{"formula": "HgV4O8", "sg": "I4/m, #87", "case": "double counting: following, kelvin: 600", "xc": "PBEsol+DMFT at 600 K, paramagnetic", "energy gap from paramagnetic DMFT [eV]": 0.0, "m*/m_band (DMFT)": 2.4, "DMFT Sommerfeld coefficient per mole of formula units [mJ/(mol K²)]": 142.4, "largest PM-state long-lived site magnetic moment along one axis calculated with DMFT [μB]": 0.8, "largest instantaneous local magnetic moment along one axis from DMFT [μB]": 1.65}